DFT results

- Pd3Sn4 [No. 12]: HSE06 density of states within about 0.4 eV of the Fermi level 0.309 states/eV per atom
- Ti4TaNbMo6 [No. 8]: r2SCAN density of states within about 0.4 eV of the Fermi level 0.863 states/eV per atom, highest zone-centre vibration of the computed cell 279.4 cm⁻¹, energy of mixing from Ti2NbMo3 and Ti2TaMo3 in the Amm2 structure 0.240 meV/atom